Simulation summary

With PET-MAD-S 1.6 (machine-learned potential), we obtain for beta-hafnium (remark: doubtful: the cell is unstable against strain in DFT) an elastic tensor component C$_{11}$ of 30.06 GPa, an elastic tensor component C$_{12}$ of 110.8 GPa and an elastic tensor component C$_{44}$ of 63.56 GPa. Calculations on Rb$_{4}$ZrPtBr$_{12}$ (rubidium zirconium platinum bromide) [P$\bar{3}$m1, no. 164] with SevenNet-0 (machine-learned potential) yield an elastic tensor component C$_{11}$ of 18.48 GPa, an elastic tensor component C$_{12}$ of 8.47 GPa, an elastic tensor component C$_{13}$ of 3.07 GPa, an elastic tensor component C$_{33}$ of 9.66 GPa and an elastic tensor component C$_{44}$ of -1.08 GPa. With MACE-MPA-0 (machine-learned potential), we obtain for Ca$_{2}$H$_{3}$NO$_{6}$ [P$\bar{6}$2m, no. 189] (remark: doubtful: the cell is unstable against strain in DFT) an elastic tensor component C$_{11}$ of 97.57 GPa, an elastic tensor component C$_{12}$ of 60.04 GPa, an elastic tensor component C$_{13}$ of 33.05 GPa, an elastic tensor component C$_{33}$ of 111.6 GPa and an elastic tensor component C$_{44}$ of -27.03 GPa. Calculations on Sc2ZnGeO6 [P-6m2] with rigid-ion Morse (force field) yield an elastic tensor component C$_{11}$ of 178.4 GPa, an elastic tensor component C$_{12}$ of 277.6 GPa, an elastic tensor component C$_{13}$ of 108.0 GPa, an elastic tensor component C$_{33}$ of 202.0 GPa and an elastic tensor component C$_{44}$ of 71.73 GPa. With PBE, we obtain for ordered NbZr$_{0.5}$Ti$_{0.5}$O$_{4}$ [P$\bar{4}$2m, no. 111] (remark: doubtful: the cell is unstable against strain in DFT) an elastic tensor component C$_{11}$ of 371.9 GPa, an elastic tensor component C$_{12}$ of 176.6 GPa, an elastic tensor component C$_{13}$ of 142.7 GPa, an elastic tensor component C$_{33}$ of 295.0 GPa and an elastic tensor component C$_{44}$ of 1.00 GPa. Calculations on HfO2 [P42/nmc] with SevenNet-0 (machine-learned potential) yield an elastic tensor component C$_{11}$ of 348.3 GPa, an elastic tensor component C$_{12}$ of 223.9 GPa, an elastic tensor component C$_{13}$ of 49.13 GPa, an elastic tensor component C$_{33}$ of 217.8 GPa and an elastic tensor component C$_{44}$ of -4.30 GPa. With WC, we obtain for W [Fm-3m] (remark: doubtful: the cell is unstable against strain in DFT) an elastic tensor component C$_{11}$ of 87.62 GPa, an elastic tensor component C$_{12}$ of 413.2 GPa and an elastic tensor component C$_{44}$ of -107.8 GPa. With PET-OMAD-S (machine-learned potential), we obtain for PbTiN$_{2}$ (lead titanium nitride) [P4/nmm, no. 129] an elastic tensor component C$_{11}$ of 220.9 GPa, an elastic tensor component C$_{12}$ of 127.0 GPa, an elastic tensor component C$_{13}$ of 83.15 GPa, an elastic tensor component C$_{33}$ of 218.0 GPa and an elastic tensor component C$_{44}$ of -125.9 GPa. Calculations on ZrSi$_{5}$N$_{8}$ [I$\bar{4}$, no. 82] with PET-MAD-S 1.6 (machine-learned potential) yield an elastic tensor component C$_{11}$ of 264.7 GPa, an elastic tensor component C$_{12}$ of 299.2 GPa, an elastic tensor component C$_{13}$ of 189.8 GPa, an elastic tensor component C$_{33}$ of 274.0 GPa and an elastic tensor component C$_{44}$ of 127.0 GPa. With PBEsol, we obtain for AgCoO2 [R-3m] (remark: doubtful: the cell is unstable against strain in DFT) an elastic tensor component C$_{11}$ of 318.2 GPa, an elastic tensor component C$_{12}$ of 127.4 GPa, an elastic tensor component C$_{13}$ of 80.31 GPa, an elastic tensor component C$_{33}$ of 149.3 GPa and an elastic tensor component C$_{44}$ of -21.71 GPa. With PBE, we obtain for aluminum niobate [P$\bar{4}$m2, no. 115] (remark: doubtful: the cell is unstable against strain in DFT) an elastic tensor component C$_{11}$ of 356.3 GPa, an elastic tensor component C$_{12}$ of 254.0 GPa, an elastic tensor component C$_{13}$ of 63.14 GPa, an elastic tensor component C$_{33}$ of 247.0 GPa and an elastic tensor component C$_{44}$ of -416.9 GPa. With LDA, we obtain for β-titanium (remark: doubtful: the cell is unstable against strain in DFT) an elastic tensor component C$_{11}$ of 109.9 GPa, an elastic tensor component C$_{12}$ of 124.5 GPa and an elastic tensor component C$_{44}$ of 34.33 GPa. Calculations on bct tin [I4/mmm, no. 139] with GFN1-xTB (tight binding) yield an elastic tensor component C$_{11}$ of 127.8 GPa, an elastic tensor component C$_{12}$ of 171.5 GPa, an elastic tensor component C$_{13}$ of 155.2 GPa, an elastic tensor component C$_{33}$ of 278.2 GPa and an elastic tensor component C$_{44}$ of 117.2 GPa. With PBEsol, we obtain for InBN2 [R-3m] (remark: doubtful: the cell is unstable against strain in DFT) an elastic tensor component C$_{11}$ of -1400 GPa, an elastic tensor component C$_{12}$ of 1977 GPa, an elastic tensor component C$_{13}$ of 126.7 GPa, an elastic tensor component C$_{33}$ of 503.5 GPa and an elastic tensor component C$_{44}$ of 72.09 GPa. Calculations on SnMgO$_{2}$ (tin magnesium oxide) [P4mm, no. 99] with rVV10 yield an elastic tensor component C$_{11}$ of 98.14 GPa, an elastic tensor component C$_{12}$ of 75.20 GPa, an elastic tensor component C$_{13}$ of 7.94 GPa, an elastic tensor component C$_{33}$ of 17.54 GPa and an elastic tensor component C$_{44}$ of -4.87 GPa. Calculations on the Co-Ni-Al compound CoNiAl$_{4}$ [R$\bar{3}$m, no. 166] with EAM (force field) yield an elastic tensor component C$_{11}$ of 103.2 GPa, an elastic tensor component C$_{12}$ of 91.81 GPa, an elastic tensor component C$_{13}$ of 100.9 GPa, an elastic tensor component C$_{33}$ of 99.03 GPa and an elastic tensor component C$_{44}$ of 13.91 GPa. Calculations on ordered Ru$_{2}$Si$_{0.5}$Ge$_{0.5}$ [P$\bar{6}$m2, no. 187] with PET-OMat-S (machine-learned potential) yield an elastic tensor component C$_{11}$ of 185.1 GPa, an elastic tensor component C$_{12}$ of 336.5 GPa, an elastic tensor component C$_{13}$ of 184.1 GPa, an elastic tensor component C$_{33}$ of 318.0 GPa and an elastic tensor component C$_{44}$ of 23.78 GPa. Calculations on magnesium titanate [P4mm, no. 99] with PBE (remark: doubtful: the cell is unstable against strain in DFT) yield an elastic tensor component C$_{11}$ of 151.8 GPa, an elastic tensor component C$_{12}$ of 29.82 GPa, an elastic tensor component C$_{13}$ of 30.37 GPa, an elastic tensor component C$_{33}$ of 62.39 GPa and an elastic tensor component C$_{44}$ of -110.7 GPa. Calculations on Li5ScN2Te [P4/mmm] (on the lattice of Li5GaN2Te) with PET-OMat-S (machine-learned potential) yield an elastic tensor component C$_{11}$ of 51.07 GPa, an elastic tensor component C$_{12}$ of 21.98 GPa, an elastic tensor component C$_{13}$ of 23.35 GPa, an elastic tensor component C$_{33}$ of 246.2 GPa and an elastic tensor component C$_{44}$ of -418.7 GPa. Calculations on Li$_{2}$SnGa$_{2}$As (lithium tin gallium arsenide) [P3m1, no. 156] with PET-OMAD-S (machine-learned potential) yield an elastic tensor component C$_{11}$ of 50.57 GPa, an elastic tensor component C$_{12}$ of 75.52 GPa, an elastic tensor component C$_{13}$ of 22.23 GPa, an elastic tensor component C$_{33}$ of 58.79 GPa and an elastic tensor component C$_{44}$ of 20.04 GPa. Calculations on AsPS$_{4}$ [I$\bar{4}$, no. 82] with PET-OMAD-S (machine-learned potential) (remark: doubtful: the cell is unstable against strain in DFT) yield an elastic tensor component C$_{11}$ of -205.3 GPa, an elastic tensor component C$_{12}$ of 244.6 GPa, an elastic tensor component C$_{13}$ of 10.28 GPa, an elastic tensor component C$_{33}$ of 15.02 GPa and an elastic tensor component C$_{44}$ of -11.76 GPa. With PET-OMAD-S (machine-learned potential), we obtain for SnHgSTe [R3m, no. 160] an elastic tensor component C$_{11}$ of 52.72 GPa, an elastic tensor component C$_{12}$ of 27.16 GPa, an elastic tensor component C$_{13}$ of 9.83 GPa, an elastic tensor component C$_{33}$ of 28.38 GPa and an elastic tensor component C$_{44}$ of -16.50 GPa. Calculations on Na2O [Pn-3m] with LDA (remark: doubtful: the cell is unstable against strain in DFT) yield an elastic tensor component C$_{11}$ of 30.01 GPa, an elastic tensor component C$_{12}$ of 36.79 GPa and an elastic tensor component C$_{44}$ of 14.53 GPa. With MACE-MPA-0+D3(BJ) (machine-learned potential), we obtain for Pb2HfTiO6 [P4mm] an elastic tensor component C$_{11}$ of 252.7 GPa, an elastic tensor component C$_{12}$ of 83.65 GPa, an elastic tensor component C$_{13}$ of 86.06 GPa, an elastic tensor component C$_{33}$ of 144.4 GPa and an elastic tensor component C$_{44}$ of -51.34 GPa. Calculations on rock-salt VC [Fm-3m] with SevenNet-0 (machine-learned potential) yield an elastic tensor component C$_{11}$ of 376.4 GPa, an elastic tensor component C$_{12}$ of 245.3 GPa and an elastic tensor component C$_{44}$ of -18.29 GPa. Calculations on Ca2ZrTiO6 [P4mm] with MACE-MPA-0 (machine-learned potential) (remark: doubtful: it relaxed to a cell whose proportions differ from the given one's by over 8%) yield an elastic tensor component C$_{11}$ of 187.9 GPa, an elastic tensor component C$_{12}$ of 33.66 GPa, an elastic tensor component C$_{13}$ of 49.78 GPa, an elastic tensor component C$_{33}$ of 61.86 GPa and an elastic tensor component C$_{44}$ of -56.42 GPa. Calculations on CaPbP (calcium lead phosphide) [P$\bar{6}$m2, no. 187] with MACE-MPA-0 (machine-learned potential) yield an elastic tensor component C$_{11}$ of 41.39 GPa, an elastic tensor component C$_{12}$ of 102.5 GPa, an elastic tensor component C$_{13}$ of 27.35 GPa, an elastic tensor component C$_{33}$ of 56.25 GPa and an elastic tensor component C$_{44}$ of 7.90 GPa. Calculations on Cu$_{2}$MgHfO$_{4}$ (copper magnesium hafnium oxide) [P$\bar{3}$m1, no. 164] with MACE-MPA-0 (machine-learned potential) yield an elastic tensor component C$_{11}$ of 195.0 GPa, an elastic tensor component C$_{12}$ of 85.02 GPa, an elastic tensor component C$_{13}$ of 106.2 GPa, an elastic tensor component C$_{33}$ of 267.2 GPa and an elastic tensor component C$_{44}$ of -7.69 GPa. With GFN1-xTB (tight binding), we obtain for bcc silver an elastic tensor component C$_{11}$ of 98.08 GPa, an elastic tensor component C$_{12}$ of 115.1 GPa and an elastic tensor component C$_{44}$ of 45.96 GPa. Calculations on the Pd-Co-Ni compound PdCoNi$_{6}$ [R$\bar{3}$m, no. 166] with PET-OMat-S (machine-learned potential) yield an elastic tensor component C$_{11}$ of 311.5 GPa, an elastic tensor component C$_{12}$ of 152.0 GPa, an elastic tensor component C$_{13}$ of 106.9 GPa, an elastic tensor component C$_{33}$ of 351.8 GPa and an elastic tensor component C$_{44}$ of 10.00 GPa. With SevenNet-l3i5 (machine-learned potential), we obtain for Pb$_{3}$SiO [Pm$\bar{3}$m, no. 221] an elastic tensor component C$_{11}$ of 97.12 GPa, an elastic tensor component C$_{12}$ of 33.33 GPa and an elastic tensor component C$_{44}$ of -1.48 GPa. Calculations on CdAg$_{4}$Sb$_{2}$ (cadmium silver antimonide) [R$\bar{3}$m, no. 166] with PET-MAD-S 1.6 (machine-learned potential) yield an elastic tensor component C$_{11}$ of 81.74 GPa, an elastic tensor component C$_{12}$ of 87.41 GPa, an elastic tensor component C$_{13}$ of 43.55 GPa, an elastic tensor component C$_{33}$ of 64.12 GPa and an elastic tensor component C$_{44}$ of 2.73 GPa.